Relaxed structures from a DFT study of one Ne atom in amorphous MgAl2O4

They can include metastable forms, forms that only their symmetry keeps from distorting, and reference structures, such as a clean host or a free molecule. Many lattices were held, and may come from another functional. Learned potentials proposed many of the starting structures, and made any amorphous part.

A cell of the film with one added Ne (30 Al, 15 Mg, 1 Ne and 60 O atoms), relaxed in r2SCAN+rVV10:
106
Lattice="10.4518 0.0204 -0.0402 0.0217 10.2673 0.183 -0.0397 0.1806 10.4863" pbc="T T T"
O 2.293 0.399 0.191
O 7.084 3.312 0.291
O 1.294 7.875 0.382
Mg 5.015 9.568 0.446
Al 6.503 5.018 0.496
O 3.914 7.972 0.529
Mg 9.917 6.542 0.599
O 8.551 8.117 0.642
Al 0.89 9.57 0.719
Al 8.326 9.957 0.692
Al 8.737 2.973 1.044
O 6.487 6.739 0.978
Ne 0.691 2.242 1.098
Mg 5.479 2.545 1.232
O 9.422 4.652 1.18
O 3.52 2.912 1.34
O 8.472 1.188 1.51
Al 2.529 4.346 1.5
Al 3.035 1.226 1.606
Al 2.601 7.569 1.629
O 4.64 0.607 1.719
O 6.667 9.451 1.672
O 3.232 5.923 1.992
O 5.886 4.548 2.186
Al 6.975 7.796 2.289
O 0.195 9.354 2.33
O 0.24 6.426 2.464
Al 4.845 5.846 2.772
Al 5.969 0.302 2.867
O 9.39 2.976 2.946
Al 10.177 4.737 2.857
O 6.309 2.114 3.041
O 1.536 4.068 2.986
O 2.599 8.634 3.021
O 2.095 1.142 3.061
Al 10.048 7.885 3.127
O 5.469 7.398 3.311
Al 8.577 1.332 3.39
O 8.333 7.621 3.389
Al 5.808 3.591 3.944
Al 1.272 9.816 3.856
O 4.291 4.681 4.035
O 7.47 10.186 4.028
Mg 0.759 2.356 4.076
O 10.155 0.673 4.159
Mg 4.101 8.544 4.293
Al 2.608 4.465 4.421
O 4.963 10.264 4.505
Mg 3.478 1.303 4.724
O 10.098 4.838 4.667
O 0.407 8.318 4.652
O 6.975 4.57 4.813
Mg 7.759 8.502 5.019
O 8.127 1.908 5.179
O 2.411 2.96 5.323
Mg 6.399 0.997 5.354
O 5.095 2.518 5.396
O 2.19 10.162 5.413
Mg 8.674 3.753 5.459
O 2.143 5.79 5.457
Al 9.511 1.018 5.874
O 0.095 2.419 6.076
Al 0.511 5.472 6.076
Al 6.673 5.592 6.2
O 6.722 7.326 6.177
O 3.904 8.139 6.25
Al 10.433 8.368 6.284
O 9.028 9.443 6.318
O 9.889 6.757 6.628
Mg 3.558 6.304 6.699
Al 2.686 9.308 6.826
O 5.089 5.053 6.873
Al 1.581 2.874 6.979
Al 4.928 3.295 6.975
O 8.096 4.947 7.183
Mg 5.566 8.502 7.254
O 6.51 10.255 7.291
O 0.987 4.481 7.493
O 1.239 8.573 7.508
O 9.133 0.988 7.661
O 6.286 2.679 7.935
O 3.408 2.986 7.923
O 3.477 10.331 7.935
Al 8.161 9.784 7.989
Al 8.817 6.409 8.084
O 1.312 1.825 8.487
O 8.26 8.092 8.461
Al 6.093 1.054 8.557
O 3.168 6.567 8.619
Mg 7.622 3.836 8.834
Al 3.026 1.245 8.955
Al 10.1 1.529 8.98
Mg 1.393 7.318 9.023
Mg 3.312 4.603 9.165
O 10.198 6.297 9.202
O 5.704 8.067 9.175
Mg 0.271 4.431 9.391
O 7.36 0.181 9.453
O 7.593 5.835 9.537
O 4.73 1.168 9.648
O 9.389 3.005 9.671
Al 4.439 7.006 9.813
Al 7.291 7.595 9.929
O 9.947 0.196 10.11
O 4.886 5.295 10.12
O 1.832 4.696 10.417

A cell of the film with one added Ne (30 Al, 15 Mg, 1 Ne and 60 O atoms), relaxed in r2SCAN+rVV10:
106
Lattice="10.4518 0.0204 -0.0402 0.0217 10.2673 0.183 -0.0397 0.1806 10.4863" pbc="T T T"
O 2.255 0.448 0.193
O 7.153 3.344 0.344
O 1.3 7.885 0.393
Mg 5.016 9.59 0.447
Al 6.477 5.021 0.491
O 3.926 7.99 0.508
Mg 9.959 6.564 0.59
O 8.541 8.11 0.657
Al 0.886 9.588 0.732
Al 8.329 9.95 0.68
Al 8.851 2.926 1.008
O 9.752 4.525 1.028
O 6.485 6.737 0.991
Mg 5.493 2.571 1.253
O 3.541 2.922 1.359
O 8.49 1.167 1.502
Al 2.558 4.355 1.482
Al 3.009 1.258 1.601
Al 2.625 7.601 1.617
O 4.612 0.613 1.723
O 6.654 9.479 1.661
O 3.224 5.95 1.993
O 5.806 4.539 2.17
Al 6.966 7.835 2.279
O 0.186 9.36 2.333
O 0.15 6.423 2.486
Al 10.263 4.697 2.816
Al 4.825 5.863 2.784
Al 5.945 0.32 2.867
O 9.421 2.967 2.884
Ne 8.072 5.33 2.854
O 2.053 1.165 3.043
O 1.579 4.076 2.978
O 2.599 8.66 3.009
O 6.287 2.131 3.054
Al 10.023 7.91 3.142
O 5.466 7.415 3.307
Al 8.575 1.332 3.377
O 8.307 7.728 3.405
Al 1.259 9.831 3.853
Al 5.768 3.592 3.973
O 7.441 10.216 4.029
Mg 0.742 2.363 4.086
O 4.284 4.719 4.073
O 10.14 0.673 4.157
Mg 4.091 8.56 4.284
Al 2.602 4.468 4.437
O 4.947 10.277 4.508
O 0.423 8.325 4.649
Mg 3.463 1.316 4.72
O 10.133 4.767 4.661
O 6.93 4.539 4.885
Mg 7.687 8.529 5.036
O 8.127 1.922 5.164
Mg 6.394 1.013 5.345
O 2.395 2.961 5.329
O 5.07 2.515 5.408
O 2.177 10.193 5.413
Mg 8.665 3.755 5.505
O 2.127 5.785 5.475
Al 9.497 1.008 5.865
O 0.078 2.407 6.085
Al 0.508 5.43 6.095
Al 6.643 5.594 6.25
O 6.667 7.329 6.191
O 3.873 8.146 6.221
Al 10.411 8.347 6.269
O 9.004 9.422 6.3
O 9.879 6.729 6.608
Mg 3.554 6.318 6.681
Al 2.66 9.312 6.815
O 5.058 5.045 6.92
Al 1.56 2.861 6.987
Al 4.928 3.283 6.992
O 8.082 4.953 7.213
Mg 5.506 8.533 7.263
O 6.505 10.256 7.279
O 0.975 4.458 7.532
O 1.212 8.581 7.495
O 9.125 0.959 7.647
O 6.298 2.679 7.947
O 3.411 2.952 7.926
Al 8.152 9.761 7.976
O 3.502 10.265 7.958
Al 8.843 6.401 8.094
O 1.327 1.746 8.434
O 8.272 8.077 8.463
Al 6.1 1.047 8.553
O 3.177 6.6 8.598
Al 3.037 1.233 8.932
Mg 7.646 3.82 8.86
Al 10.126 1.48 8.951
Mg 1.407 7.341 9.015
Mg 3.319 4.619 9.101
O 10.227 6.316 9.197
O 5.721 8.055 9.166
O 4.734 1.167 9.641
Mg 0.243 4.441 9.561
O 7.632 5.826 9.58
O 7.379 10.429 9.627
O 9.412 2.932 9.655
Al 4.444 7.013 9.797
Al 7.299 7.586 9.931
O 4.893 5.299 10.085
O 9.964 10.428 10.275
O 1.908 4.707 10.39

A cell of the film with one added Ne (30 Al, 15 Mg, 1 Ne and 60 O atoms), relaxed in r2SCAN+rVV10:
106
Lattice="10.4518 0.0204 -0.0402 0.0217 10.2673 0.183 -0.0397 0.1806 10.4863" pbc="T T T"
O 2.256 0.61 0.227
O 7.149 3.322 0.328
O 1.49 8.123 0.366
Mg 5.07 9.665 0.444
Al 6.518 5.016 0.546
O 4.07 8.041 0.518
Mg 9.541 6.365 0.578
O 8.501 8.126 0.638
Ne 1.291 5.87 0.681
Al 8.334 9.953 0.689
Al 0.906 9.707 0.767
Al 8.835 2.892 1.005
O 6.44 6.764 0.981
O 9.723 4.445 1.052
Mg 5.56 2.463 1.207
O 8.505 1.168 1.512
Al 2.65 4.263 1.499
Al 2.75 7.716 1.596
Al 3.036 1.311 1.67
O 3.734 2.937 1.739
O 6.671 9.509 1.685
O 4.602 0.571 1.757
O 3.296 5.957 1.875
O 5.979 4.615 2.251
Al 6.908 7.848 2.289
O 0.158 9.387 2.336
O 10.336 6.428 2.417
Al 10.198 4.699 2.846
Al 4.856 5.885 2.772
Al 5.935 0.305 2.905
O 6.368 2.115 3.035
O 9.355 2.994 2.951
O 1.562 4.148 2.951
O 2.595 8.672 3.043
O 2.01 1.169 3.057
Al 9.948 7.937 3.108
O 5.411 7.463 3.304
Al 8.504 1.369 3.404
O 8.236 7.71 3.408
Al 5.813 3.623 3.918
Al 1.221 9.841 3.868
O 4.293 4.75 4.04
Mg 0.706 2.378 4.096
O 7.421 10.214 4.072
O 10.1 0.688 4.168
Mg 4.059 8.568 4.339
Al 2.611 4.493 4.415
O 4.922 10.292 4.543
O 0.378 8.324 4.625
Mg 3.442 1.349 4.692
O 10.145 4.776 4.687
O 6.948 4.57 4.889
Mg 7.677 8.53 5.042
O 8.094 1.933 5.205
O 2.373 2.981 5.295
Mg 6.372 1.024 5.372
O 5.073 2.547 5.356
O 2.162 10.218 5.437
Mg 8.663 3.767 5.491
O 2.146 5.8 5.478
Al 9.471 1.014 5.874
O 0.055 2.416 6.092
Al 0.534 5.434 6.104
O 6.63 7.353 6.167
Al 6.63 5.623 6.253
O 3.826 8.162 6.283
Al 10.41 8.358 6.258
O 8.99 9.416 6.309
O 9.919 6.734 6.64
Mg 3.504 6.334 6.764
Al 4.936 3.299 6.942
O 5.037 5.067 6.931
Al 2.653 9.375 6.866
Al 1.564 2.85 6.961
Mg 5.489 8.542 7.244
O 8.049 5.012 7.267
O 6.484 10.261 7.294
O 1.004 4.449 7.526
O 1.19 8.633 7.499
O 9.092 0.954 7.657
O 6.305 2.695 7.908
O 3.425 2.926 7.862
Al 8.134 9.751 7.975
Al 8.904 6.405 8.122
O 3.518 10.273 8.051
O 1.319 1.721 8.385
Al 6.086 1.079 8.549
O 8.284 8.065 8.467
O 3.106 6.541 8.726
Al 10.124 1.485 8.931
Mg 7.662 3.818 8.862
Al 3.025 1.3 8.973
Mg 3.396 4.545 9.091
Mg 1.369 7.479 9.064
O 5.72 7.949 9.081
O 10.283 6.281 9.241
Mg 0.362 4.361 9.527
O 9.411 2.94 9.626
O 7.328 10.406 9.644
O 4.757 1.286 9.694
O 7.758 5.855 9.731
Al 4.463 6.979 9.839
Al 7.264 7.615 9.915
O 4.945 5.255 10.103
O 9.957 10.458 10.281
O 2.073 4.046 10.377

A cell of the film with one added Ne (30 Al, 15 Mg, 1 Ne and 60 O atoms), relaxed in r2SCAN+rVV10:
106
Lattice="10.4518 0.0204 -0.0402 0.0217 10.2673 0.183 -0.0397 0.1806 10.4863" pbc="T T T"
O 2.247 0.481 0.152
O 7.109 3.324 0.316
O 1.286 7.913 0.328
O 3.948 8.028 0.373
Mg 5.016 9.624 0.449
Al 6.498 5.023 0.482
Mg 9.919 6.571 0.584
O 8.517 8.101 0.636
Al 0.888 9.604 0.726
Al 8.329 9.942 0.675
O 6.431 6.756 0.934
Al 8.786 2.939 1.027
O 9.552 4.599 1.108
Mg 5.482 2.601 1.266
O 3.539 2.955 1.393
O 8.466 1.172 1.501
Al 2.522 4.369 1.533
Al 2.658 7.65 1.471
Al 3.002 1.27 1.578
O 4.632 0.67 1.696
O 6.644 9.471 1.654
O 3.242 5.987 1.881
O 5.875 4.581 2.188
Al 6.915 7.81 2.257
O 0.086 9.361 2.289
O 0.172 6.434 2.46
Al 4.807 5.871 2.746
O 2.589 8.868 2.731
Al 5.966 0.333 2.84
Al 10.196 4.738 2.849
O 9.412 2.969 2.91
O 1.996 1.209 2.99
O 6.316 2.142 3.048
O 1.557 4.12 3.039
Al 9.967 7.894 3.093
O 5.382 7.45 3.256
Al 8.565 1.328 3.369
O 8.261 7.615 3.368
Al 1.213 9.855 3.751
Al 5.791 3.617 3.946
Mg 0.718 2.361 4.049
O 4.247 4.71 4.02
O 7.458 10.194 4.002
O 10.138 0.661 4.145
Ne 2.508 6.971 4.091
Mg 3.993 8.663 4.21
Al 2.612 4.363 4.515
O 4.966 10.298 4.475
O 0.387 8.318 4.587
Mg 3.475 1.289 4.723
O 10.092 4.825 4.676
O 6.975 4.577 4.804
Mg 7.728 8.518 4.993
O 8.111 1.904 5.151
O 2.277 10.028 5.232
Mg 6.384 1.017 5.331
O 2.385 2.836 5.34
O 5.079 2.547 5.394
Mg 8.658 3.736 5.451
O 2.139 5.499 5.746
Al 9.482 1.003 5.856
O 0.054 2.409 6.031
O 6.735 7.319 6.139
Al 0.445 5.347 6.184
Al 6.688 5.591 6.199
O 3.9 8.094 6.192
Al 10.428 8.34 6.228
O 9.026 9.424 6.291
O 9.908 6.737 6.634
Mg 3.595 6.275 6.736
Al 2.696 9.288 6.738
O 5.119 5.043 6.881
Al 1.517 2.835 6.99
Al 4.916 3.292 6.996
O 8.1 4.94 7.188
Mg 5.562 8.492 7.174
O 6.515 10.238 7.249
O 1.245 8.591 7.436
O 9.102 0.981 7.642
O 0.79 4.343 7.616
O 3.483 10.395 7.769
O 6.281 2.658 7.935
O 3.379 2.996 7.932
Al 8.158 9.758 7.965
Al 8.839 6.395 8.091
O 1.296 1.699 8.397
O 8.288 8.078 8.449
Al 6.085 1.019 8.52
O 3.138 6.532 8.624
Mg 7.621 3.811 8.838
Al 3.014 1.226 8.877
Al 10.103 1.489 8.958
Mg 1.381 7.352 8.971
O 5.733 7.969 9.048
Mg 3.266 4.576 9.195
O 10.217 6.316 9.207
O 4.699 1.111 9.575
Mg 0.189 4.436 9.558
O 7.631 5.818 9.559
O 7.356 10.405 9.618
O 9.395 2.93 9.705
Al 4.468 6.972 9.749
Al 7.287 7.586 9.893
O 4.899 5.258 10.077
O 9.95 10.428 10.266
O 1.819 4.635 10.455

A cell of the film with one added Ne (30 Al, 15 Mg, 1 Ne and 60 O atoms), relaxed in r2SCAN+rVV10:
106
Lattice="10.5598 -0.0863 -0.0807 -0.0863 10.4013 -0.0627 -0.0807 -0.0627 10.5396" pbc="T T T"
O 9.005 1.083 -0.056
Al 0.283 9.251 0.01
O 5.918 5.77 0.053
O 10.455 3.319 0.452
O 1.903 8.728 0.549
Mg 2.751 0.148 0.723
Al 8.947 4.153 0.911
O 0.607 6.146 0.949
O 7.488 3.183 0.991
O 2.682 2.322 1.157
Al 1.91 7.233 1.38
O 5.712 8.701 1.384
Ne 8.346 7.276 1.51
O 10.056 9.523 1.48
Al 9.501 0.746 1.59
Mg 5.384 6.772 1.646
Al 1.075 2.919 1.698
O 3.412 6.4 1.797
O 5.539 1.427 2.269
Al 7.023 2.299 2.413
Al 5.324 10.085 2.385
O 9.303 4.763 2.517
O 3.501 10.229 2.474
O 0.251 1.669 2.559
O 1.618 4.314 2.643
O 8.128 0.904 2.7
Al 0.284 5.644 2.688
Mg 3.829 2.102 2.901
Al 3.237 5.031 2.873
O 4.603 3.988 2.981
O 1.049 7.359 3.035
Mg 10.341 8.895 3.316
O 6.105 6.354 3.426
O 7.159 3.389 3.811
O 8.457 8.513 3.913
O 6.134 9.72 3.879
Al 5.946 4.645 3.954
Al 2.988 9.631 4.07
Al 7.879 10.259 4.118
Mg 8.944 4.273 4.413
Al 7.186 7.408 4.441
O 1.291 9.892 4.383
Mg 0.563 1.38 4.519
O 3.296 7.986 4.544
O 2.53 2.452 4.56
O 2.941 5.446 4.566
O 0.416 5.505 4.582
Al 1.846 6.884 4.583
O 9.532 0.287 4.99
Al 1.582 4.067 5.106
O 4.114 0.252 5.168
O 8.134 6.056 5.205
O -0.025 3.141 5.348
Mg 4.566 6.79 5.514
O 5.674 4.968 5.69
O 6.097 8.026 5.745
Al 5.618 9.803 5.716
O 7.221 0.478 5.858
Al 3.297 1.625 6.001
O 1.115 7.424 6.063
Mg 9.739 6.844 6.159
Mg 0.967 9.43 6.35
O 8.13 3.715 6.42
Mg 6.689 2.318 6.577
Al 8.889 0.013 6.696
O 2.287 4.035 6.739
Al 7.282 5.314 6.705
O 9.615 8.762 6.781
O 1.938 0.852 6.866
Al 9.709 3.008 6.853
O 4.633 2.356 6.95
Mg 4.258 4.383 7.044
O 3.724 6.427 7.294
O 5.022 10.101 7.44
O 9.618 1.406 7.545
Al 2.103 7.104 7.507
O 8.361 6.481 7.74
O 2.248 8.826 7.852
O 7.964 9.865 8.145
O 10.396 3.815 8.217
O 6.235 5.058 8.213
Al 1.584 4.309 8.347
Al 8.612 8.235 8.339
O 1.136 6.063 8.444
Al 3.839 9.224 8.393
O 6.847 2.016 8.519
Al 1.951 0.83 8.609
Al 5.164 1.205 8.767
O 1.856 2.536 9.074
Mg 4.401 6.106 9.242
O 3.508 0.349 9.358
Al 7.662 0.693 9.359
Mg 10.3 2.079 9.4
Al 7.199 6.085 9.42
O 3.074 4.655 9.457
O 9.942 7.989 9.464
O 4.495 8.065 9.483
Mg 10.224 6.011 9.609
O 7.255 7.838 9.562
O 0.864 0.313 9.889
O 4.767 2.566 9.86
Mg 6.351 3.646 9.91
O 6.12 0.087 10.002
O 8.505 5.163 10.134
Al 3.174 3.054 10.161
Al 5.937 8.765 10.212

A cell of the film with one added Ne (30 Al, 15 Mg, 1 Ne and 60 O atoms), relaxed in r2SCAN+rVV10:
106
Lattice="10.5598 -0.0863 -0.0807 -0.0863 10.4013 -0.0627 -0.0807 -0.0627 10.5396" pbc="T T T"
O 9.004 1.074 -0.043
O 5.924 5.764 0.043
Al 0.282 9.257 0.02
O 10.458 3.333 0.437
O 1.91 8.754 0.563
Mg 2.75 0.169 0.736
O 7.518 3.191 0.927
Al 8.957 4.184 0.889
O 0.664 6.153 0.926
O 2.666 2.319 1.144
Al 1.94 7.255 1.382
O 5.712 8.709 1.407
O 10.044 9.509 1.487
Al 9.499 0.735 1.598
Mg 5.402 6.776 1.639
Al 1.066 2.921 1.686
O 3.433 6.41 1.792
O 5.551 1.453 2.207
Al 7.045 2.322 2.349
Al 5.328 10.116 2.379
O 9.322 4.82 2.478
O 3.505 10.273 2.504
O 0.249 1.67 2.555
O 1.637 4.308 2.627
O 8.123 0.917 2.7
Al 0.314 5.656 2.657
Mg 3.823 2.117 2.847
Al 3.252 5.038 2.861
O 4.622 4.001 2.952
O 1.055 7.359 3.026
Mg 10.322 8.878 3.318
O 6.113 6.371 3.419
O 7.241 3.481 3.68
Al 5.979 4.662 3.912
O 8.42 8.524 3.863
O 6.098 9.803 3.904
Al 2.979 9.619 4.084
Al 7.86 10.27 4.121
Mg 8.978 4.302 4.37
Al 7.202 7.396 4.437
O 1.276 9.875 4.382
Mg 0.556 1.362 4.515
O 3.293 7.961 4.514
O 2.555 2.429 4.574
O 2.948 5.433 4.558
O 0.431 5.49 4.56
Al 1.843 6.869 4.574
Ne 5.479 2.152 4.726
O 9.517 0.277 4.991
Al 1.598 4.051 5.09
O 8.152 6.055 5.209
O 4.051 0.171 5.274
O -0.018 3.134 5.327
Mg 4.566 6.771 5.491
O 5.68 4.932 5.665
O 6.097 8.014 5.724
Al 5.606 9.782 5.75
O 7.219 0.463 5.898
Al 3.257 1.592 6.053
O 1.114 7.415 6.054
Mg 9.746 6.826 6.205
O 8.118 3.695 6.402
Mg 0.96 9.417 6.354
Al 8.881 0.004 6.706
Mg 6.72 2.285 6.672
O 2.293 4.02 6.727
Al 7.279 5.298 6.692
Al 9.708 2.999 6.825
O 9.602 8.752 6.784
O 1.87 0.847 6.885
O 4.576 2.297 7.086
Mg 4.26 4.368 7.063
O 3.737 6.418 7.284
O 9.597 1.41 7.537
Al 2.115 7.095 7.49
O 5.052 10.068 7.484
O 8.335 6.488 7.744
O 2.257 8.812 7.846
O 10.387 3.812 8.189
O 6.236 5.042 8.205
O 7.971 9.871 8.175
Al 1.575 4.301 8.328
O 1.127 6.057 8.412
Al 8.607 8.24 8.356
Al 3.837 9.218 8.414
Al 1.928 0.833 8.624
O 6.84 2.021 8.576
Al 5.131 1.22 8.779
O 1.841 2.543 9.073
Mg 4.403 6.107 9.24
O 3.488 0.348 9.361
Al 7.642 0.684 9.396
Mg 10.273 2.085 9.392
O 3.078 4.654 9.426
Al 7.209 6.09 9.412
O 9.957 7.998 9.457
O 4.488 8.057 9.51
Mg 10.253 6.038 9.619
O 7.261 7.842 9.592
O 0.848 0.323 9.903
O 4.756 2.561 9.912
Mg 6.328 3.65 9.909
O 6.1 0.085 10.029
O 8.536 5.217 10.135
Al 3.161 3.063 10.154
Al 5.934 8.765 10.232

A cell of the film with one added Ne (30 Al, 15 Mg, 1 Ne and 60 O atoms), relaxed in r2SCAN+rVV10:
106
Lattice="10.5598 -0.0863 -0.0807 -0.0863 10.4013 -0.0627 -0.0807 -0.0627 10.5396" pbc="T T T"
O 5.946 5.8 0.082
Al 0.286 9.291 0.086
O 10.489 3.368 0.454
Mg 2.733 0.231 0.78
O 1.868 8.844 0.767
Al 8.972 4.176 0.925
O 7.512 3.211 0.976
O 0.642 6.2 1.012
O 2.701 2.406 1.159
O 5.64 8.731 1.374
Al 1.891 7.317 1.535
O 9.965 9.527 1.506
Al 9.481 0.771 1.584
Al 1.087 2.956 1.712
Mg 5.368 6.796 1.668
O 3.39 6.446 1.904
O 5.533 1.481 2.22
Al 7.015 2.347 2.4
Al 5.306 10.141 2.363
O 0.264 1.671 2.525
O 9.29 4.789 2.538
O 3.498 10.323 2.509
O 8.12 0.961 2.695
O 1.588 4.332 2.72
Al 0.256 5.681 2.736
Mg 3.832 2.126 2.914
Al 3.222 5.046 2.926
O 4.592 4.012 3.025
O 0.985 7.389 3.124
O 6.106 6.382 3.443
Mg 10.289 8.948 3.374
O 7.149 3.425 3.808
O 8.394 8.537 3.857
O 6.098 9.813 3.868
Al 5.943 4.679 3.978
Al 2.984 9.665 4.08
Al 7.847 10.287 4.088
Mg 8.921 4.294 4.436
O 1.291 9.916 4.403
Mg 0.547 1.379 4.486
O 2.476 2.434 4.526
Al 7.194 7.418 4.462
O 3.296 8.007 4.514
O 0.383 5.517 4.639
O 2.925 5.456 4.614
Al 1.853 6.905 4.617
O 9.526 0.25 4.947
Al 1.519 4.051 5.064
O 4.091 0.259 5.204
O 10.477 3.032 5.243
O 8.152 6.093 5.244
Mg 4.584 6.848 5.497
O 5.692 5.05 5.708
O 6.092 8.094 5.736
Al 5.614 9.87 5.712
O 7.233 0.508 5.848
Al 3.276 1.667 5.989
O 1.14 7.474 6.076
Mg 9.795 6.808 6.22
O 8.112 3.735 6.437
Mg 1.001 9.453 6.377
Mg 6.648 2.341 6.577
Al 8.88 -0.018 6.664
O 2.229 3.967 6.685
Al 7.294 5.349 6.738
O 4.642 2.483 6.767
Al 9.674 2.976 6.846
O 9.652 8.765 6.784
O 1.971 0.847 6.911
Mg 4.161 4.411 6.896
O 3.713 6.422 7.248
O 9.57 1.374 7.544
Al 2.105 7.098 7.502
O 5.046 10.213 7.459
O 8.382 6.519 7.78
O 2.308 8.808 7.902
O 7.949 9.826 8.122
O 10.397 3.742 8.211
Al 1.573 4.268 8.293
O 6.287 5.12 8.262
O 1.059 6.01 8.321
Al 8.692 8.247 8.376
Al 3.918 9.233 8.379
O 6.846 2.021 8.52
Al 2.009 0.805 8.649
Al 5.233 1.154 8.906
O 1.885 2.52 9.081
Mg 4.559 6.069 9.109
Al 7.744 0.712 9.303
O 3.138 4.632 9.308
O 4.733 8.058 9.326
O 3.561 0.311 9.431
Mg 10.35 2.086 9.407
Al 7.267 6.13 9.488
O 10.076 8.021 9.45
Mg 10.287 6.045 9.657
O 7.435 7.864 9.727
O 0.906 0.328 9.932
O 4.793 2.563 9.89
Mg 6.373 3.664 9.894
Ne 2.658 6.933 9.999
O 6.234 0.099 10.052
Al 3.202 3.089 10.133
O 8.574 5.207 10.166
Al 6.048 8.773 10.239
O 8.972 1.048 10.46

A cell of the film with one added Ne (30 Al, 15 Mg, 1 Ne and 60 O atoms), relaxed in r2SCAN+rVV10:
106
Lattice="10.5598 -0.0863 -0.0807 -0.0863 10.4013 -0.0627 -0.0807 -0.0627 10.5396" pbc="T T T"
O 9 1.098 -0.075
O 5.9 5.798 0.039
Ne 3.999 0.096 0.48
O 10.393 3.304 0.509
O 1.858 8.75 0.652
Al 8.9 4.184 0.939
O 7.455 3.206 1
O 0.586 6.129 0.972
O 2.689 2.369 1.177
Mg 2.054 0.246 1.395
Al 1.886 7.222 1.412
O 5.667 8.711 1.382
O 10.083 9.501 1.439
Al 9.524 0.726 1.543
Mg 5.371 6.777 1.639
Al 1.087 2.96 1.687
O 3.392 6.379 1.794
O 5.543 1.404 2.287
O 0.478 1.485 2.43
Al 7.019 2.283 2.406
Al 5.248 10.073 2.411
O 9.265 4.783 2.542
O 8.198 0.944 2.689
O 1.582 4.311 2.689
Al 0.253 5.648 2.721
O 3.435 10.283 2.681
Mg 3.852 2.106 2.928
Al 3.224 5.017 2.879
O 4.593 3.979 2.986
O 1.036 7.33 3.072
Mg 10.313 8.867 3.318
O 6.116 6.313 3.39
O 7.144 3.352 3.827
O 8.424 8.493 3.809
O 6.123 9.753 3.877
Al 5.941 4.622 3.953
Al 7.888 10.251 4.08
Al 2.994 9.588 4.226
Mg 8.93 4.258 4.427
Al 7.2 7.365 4.388
O 1.278 9.808 4.406
Mg 0.633 1.322 4.591
O 2.553 2.419 4.566
O 2.918 5.407 4.574
O 0.384 5.489 4.615
Al 1.831 6.846 4.623
O 3.293 7.925 4.599
O 9.56 0.24 4.938
Al 1.594 4.04 5.098
O 8.135 6.037 5.182
O 4.099 0.183 5.331
O -0.013 3.108 5.311
Mg 4.587 6.758 5.544
O 5.678 4.949 5.693
O 6.132 7.983 5.688
Al 5.682 9.767 5.715
O 7.276 0.474 5.822
Al 3.275 1.617 6.053
Mg 9.729 6.802 6.138
O 1.103 7.353 6.118
O 8.163 3.722 6.394
Mg 0.94 9.375 6.364
Mg 6.728 2.318 6.509
Al 8.916 0.013 6.668
O 2.299 3.981 6.738
Al 7.284 5.305 6.697
O 9.591 8.729 6.723
O 1.783 0.894 6.789
Al 9.74 3.017 6.833
O 4.675 2.336 6.94
Mg 4.283 4.363 7.125
O 3.743 6.407 7.302
O 5.244 9.982 7.43
O 9.649 1.417 7.519
Al 2.13 7.088 7.539
O 8.354 6.468 7.723
O 2.27 8.82 7.804
O 8.044 9.875 8.142
O 10.4 3.866 8.197
O 6.254 5.037 8.212
Al 8.601 8.218 8.306
Al 3.884 9.268 8.281
Al 1.622 4.285 8.354
O 6.894 2.027 8.462
Al 1.882 0.844 8.557
Al 5.197 1.236 8.641
O 1.25 6.045 8.56
O 3.542 0.514 8.854
O 1.784 2.54 9.118
Al 7.663 0.692 9.33
Mg 4.376 6.139 9.254
Mg 10.269 2.116 9.399
O 3.195 4.55 9.358
Al 7.187 6.095 9.42
O 9.959 7.931 9.396
O 4.461 8.115 9.451
Mg 10.233 5.958 9.597
O 7.252 7.849 9.554
O 0.86 0.286 9.893
O 4.822 2.501 9.873
Mg 6.348 3.639 9.89
O 6.141 0.093 9.959
Al 3.215 2.961 10.129
O 8.494 5.184 10.15
Al 5.916 8.783 10.195
Al 0.204 9.124 10.48
